Computed values

formula & system & method & max. principal κ$_L$ (500 K, BTE, r2SCAN) [W/m-K] & mean κ$_{lat}$ at 500 K with no phonon–isotope scattering (r2SCAN phonon BTE) [W/m-K] & relative weight of four-phonon processes in the scattering of heat-conducting phonons at 500 K (r2SCAN Boltzmann transport) [%] & phonon MFP at 50% of cumulative κ$_L$ at 500 K from the Boltzmann transport equation with r2SCAN [nm] & a-axis lattice thermal conductivity at 500 K (r2SCAN, phonon BTE) [W/m-K] & b-axis lattice thermal conductivity at 500 K from the Boltzmann transport equation with r2SCAN [W/m-K] \\
\hline
thortveitite-type In$_2$Si$_2$O$_7$ & temperature: 500 & r²SCAN & 5.97 & 5.30 & 16.2 & 28.0 & 5.29 & 4.63 \\